Simulation summary

With r2SCAN+SOC, we obtain for electrons in NaBC6H3F5 in P21 a Seebeck coefficient at 600 K (doping 1e+21 per cm³) of -25 μV/K.
With r2SCAN with HSE06 band edges, we obtain for Hᵢ in magnesium cadmium oxide (MgCd₃O₄) in Pmmm, no. 47 (in the growth that favours it most) a formation energy with Fermi level at valence band top (charge +1) of -0.58 eV and a formation energy with Fermi level at valence band top (charge 0) of 0.70 eV.
With r2SCAN meta-GGA, we obtain for iridium-193 Mössbauer spectra of strontium iridium aluminum silicide (Sr₂Ir₂AlSi) in P4mm, no. 99 a quadrupole splitting (Ir) of 2.06 mm/s, a field gradient Vzz (Ir) of 13.3 ×10²¹ V/m² and a field gradient's asymmetry (Ir) of 0.24.
Calculations on CdGaSSb in R3m, no. 160 with r2SCAN+rVV10 yield a vibrational free energy (200 K) of 1 meV/atom.
Calculations on iridium-193 Mössbauer spectra of Y-Ir-Ga compound Y₂IrGa in P4/mmm, no. 123 with r2SCAN meta-GGA yield a quadrupole splitting (Ir) of 0.91 mm/s, a field gradient Vzz (Ir) of 5.89 ×10²¹ V/m² and a field gradient's asymmetry (Ir) of 0.00.
With r2SCAN+SOC, we obtain for calcium indium nitride (Ca₄In₂N) in I4₁/amd, no. 141 (remark: The undoped crystal's own electrons and holes change the coefficient by 10 μV/K or more up to 10²⁰ per cm³ at 300 K, up to 10²¹ at 600 K and up to 10²¹ at 900 K, and the second set's often at heavier doping and lower temperature too. Those values hang on the overlap, and on giving electrons and holes the same relaxation time. r2SCAN can close a real gap. HSE06 gives these bands no gap) a undoped Seebeck coefficient with scattering by density of states (600 K) of -9 μV/K and a undoped Seebeck coefficient with scattering by density of states (900 K) of -8 μV/K.
With r2SCAN+rVV10 with HSE06 band edges, we obtain for C2/c Bi2Se3O10(110) on P21/c PrCuS2(110) (remark: 4f levels left out; this method missed its lab check) a conduction offset (film less substrate) of -1.05 eV.
With r2SCAN meta-GGA, we obtain for an InGaAs₂ channel with an amorphous Al₂O₃ dielectric (remark: a learned potential made the glass; this method failed its lab check) an insulator density of 3.015 g/cm³ and an insulator's optical permittivity of 2.713.
With r2SCAN+SOC, we obtain for the Cr-Ni-Zn compound CrNi₆Zn in P4/mmm, no. 123 a magnetic anisotropy constant of -0.12 MJ/m³ and a magnetic anisotropy energy of -0.034 meV per magnetic atom.
Calculations on Ag2In2GeO6 in C2/m with r2SCAN meta-GGA yield a rms displacement at 298 K (Ge, a) of 0.063 Å, a rms displacement at 298 K (Ge, b) of 0.065 Å, a rms displacement at 298 K (Ge, c) of 0.082 Å, a rms displacement at 298 K (O, a) of 0.080 Å, a rms displacement at 298 K (O, b) of 0.081 Å and a rms displacement at 298 K (O, c) of 0.089 Å.
With r2SCAN+rVV10, we obtain for FeSe₂(101) with an InP(100) overlayer a shortest distance across of 2.46 Å.
Calculations on CuNi2TeO6 in P1 with r2SCAN+U yield a rms displacement along one axis at 298 K (Cu) of 0.073 Å, a rms displacement along one axis at 298 K (Ni) of 0.068 Å, a rms displacement along one axis at 298 K (Te) of 0.054 Å and a rms displacement along one axis at 298 K (O) of 0.074 Å.